DFT results

- otherwise clean Si(001)-(2×1) with one subsurface Ge atom directly below the reaction site, reaction SiH2Cl* → SiH2* + Cl* (decomposition of an adsorbed fragment; the group's Cl moves to a surface Si atom that is three or more bonds from its site, and its Si atom bonds to a surface Si atom that is two bonds from its site) at the two atoms of one dimer (Si-SiH2Cl and Si-Cl), 2.36 nm² simulation cell: r²SCAN+rVV10 zero-point correction to the activation barrier -0.02 eV
- LaF3(0001), ligand transfer F* + AlCl(CH3)2 → Cl* + AlF(CH3)2, which hands Cl to a top La atom (originally bonded to 9 F), 1.33 nm² cell: r²SCAN+rVV10 (remark: the saddle may be that of another motion) zero-point correction to the activation barrier (from the adsorbed state) -0.01 eV, zero-point correction to the transition-state energy (relative to the separated reactants) 0.05 eV
- Ge(001)-(2×1), bare except at the reaction site, reaction PH2* → PH* + H* (decomposition of an adsorbed fragment; the group's H moves to a surface Ge atom that is two bonds from its site, and its P atom bonds to a surface Ge atom that is two bonds from its site) at the two atoms of one dimer (Ge-PH2 and Ge-H), 2.56 nm² simulation cell: r²SCAN+rVV10 (remark: a bare dimer is flat rather than buckled in some state) zero-point correction to the activation barrier -0.11 eV, zero-point correction to the reaction energy -0.02 eV
- silanol-terminated SiO2(101) in the α-cristobalite structure, αOH = 4.9 OH/nm² (single silanols only), reaction Mg-O-H* + Hf(NMe2)4 → Mg-O-Hf(NMe2)3* + HNMe2 (next cycle's ligand exchange; following O-H* + MgCp2 → O-Mg(C5H5)* + CpH and then O-Mg(C5H5)* + H2O → O-Mg(OH)* + CpH; the grafted Mg is bonded to two O and one OH of the surface), 1.63 nm² simulation cell: r²SCAN+rVV10 (remark: other bonds change too; the reference surface relaxed to a lower form) zero-point correction to the activation barrier (from the adsorbed state) -0.08 eV, zero-point correction to the adsorption energy before reaction -0.06 eV
- (010)-oriented β-Ga2O3 with a hydroxylated surface, 5.8 terminal and 5.8 bridge-bonded OH per nm², reaction OH* + EtSH → SEt* + H2O (surface group's replacement), 1.37 nm² simulation cell: r²SCAN+rVV10 zero-point correction to the activation barrier (from the adsorbed state) -0.09 eV, zero-point correction to the transition-state energy (relative to the separated reactants) -0.03 eV, zero-point correction to the adsorption energy before reaction 0.06 eV, zero-point correction to the reaction energy (from the separated reactants to the separated products) 0.01 eV
- clean Ge(001)-(2×1), reaction BH3(g) → BH2* + H* (dissociative adsorption; BH2 goes to the Ge atom and H to the Sn atom) at neighbouring atoms of two dimers in one row (bare Ge and bare Sn), 2.56 nm² simulation cell: r²SCAN+rVV10 zero-point correction to the activation barrier (from the adsorbed state) -0.09 eV, zero-point correction to the transition-state energy (relative to the separated reactants) -0.01 eV, zero-point correction to the adsorption energy before reaction 0.08 eV, zero-point correction to the reaction energy (from the separated reactants to the product) 0.04 eV
- (110) surface of tungsten carrying 0.9 O per nm² on the terrace, etch step *WO2 + *O → WO3(g) (the W is an adatom, and takes O from the terrace), in-plane supercell area: 1.13 nm2: r²SCAN+rVV10 zero-point correction to the activation barrier -0.03 eV, zero-point correction to the reaction energy (to the separated products) -0.03 eV
- β-ZrF4(100) with one added ZrF4 unit, ligand transfer F* + SiHCl(CH3)2 → Cl* + SiHF(CH3)2, which hands Cl to the added Zr atom (originally bonded to 6 F), in-plane supercell area: 1.54 nm2: r²SCAN+rVV10 zero-point correction to the activation barrier (from the adsorbed state) 0.00 eV, zero-point correction to the transition-state energy (relative to the separated reactants) 0.04 eV, zero-point correction to the adsorption energy before reaction 0.04 eV, zero-point correction to the reaction energy (from the separated reactants to the separated products) 0.00 eV
- otherwise hydrogen-terminated 4H-SiC(000-1) surface with steps one bilayer high, reaction CH3* + H* → CH4(g) (recombinative desorption) at an atom of a step's edge and a top atom bonded to it (Si-CH3 and C-H), 2.62 nm² simulation cell: r²SCAN+rVV10 zero-point correction to the activation barrier -0.14 eV, zero-point correction to the reaction energy (to the separated products) -0.09 eV
- adsorbate-free Si(001)-(2×1) strained biaxially by +3.0% in the surface plane, reaction AsH3(g) → AsH2* + H* (dissociative adsorption) at the two atoms of one dimer (bare Si and bare Si), 2.51 nm² simulation cell: r²SCAN+rVV10 zero-point correction to the activation barrier (from the adsorbed state) -0.09 eV, zero-point correction to the transition-state energy (relative to the separated reactants) -0.01 eV, zero-point correction to the adsorption energy before reaction 0.08 eV, zero-point correction to the reaction energy (from the separated reactants to the product) 0.07 eV
- bare amorphous InGaZnO4, etch step CHF3(g) → CHF2 (on 1 O) + F (on 1 Ga) (CHF3 breaking its C-F bond), 1.16 nm² cell: r²SCAN+rVV10 (remark: one patch of a glass that a learned potential made) zero-point correction to the activation barrier (from the adsorbed state) -0.06 eV, zero-point correction to the transition-state energy (relative to the separated reactants) -0.05 eV, zero-point correction to the adsorption energy before reaction 0.02 eV, zero-point correction to the reaction energy (from the separated reactants to the product) 0.01 eV
- clean Si(001)-(2×1) with one P substituted at the closest like top-layer site that is not bonded to the reaction site, reaction Si2H6(g) → Si2H5* + H* (dissociative adsorption) at the two atoms of one dimer (bare Si and bare Si), 2.36 nm² simulation cell: r²SCAN+rVV10 zero-point correction to the activation barrier (from the adsorbed state) -0.02 eV, zero-point correction to the transition-state energy (relative to the separated reactants) 0.00 eV, zero-point correction to the adsorption energy before reaction 0.02 eV, zero-point correction to the reaction energy (from the separated reactants to the product) 0.04 eV